First-principles data

SiI2OCH(CH2N(CH3)2)(CH3) adsorbed on Ni/Si-terminated NiSi(111) | rev-vdW-DF2 | O-Si bond length within the adsorbate 1.67 Å | longest Si-I bond length within the adsorbate 2.71 Å
SiH2OC(CH3)(CHC(CH3)(O)) adsorbed on Sc/Si-terminated ScSi(010) (axes c < a < b) | rev-vdW-DF2 (remark: the program warned about an electronic state) | O-Si bond length within the adsorbate 1.77 Å | longest Si-H bond length within the adsorbate 1.60 Å
SiCl2OC(CH3)(CHC(CH3)(O)) adsorbed on Ru/Si-terminated CsCl-type RuSi(110) | rev-vdW-DF2 | O-Si bond length within the adsorbate 1.70 Å | longest Si-Cl bond length within the adsorbate 2.19 Å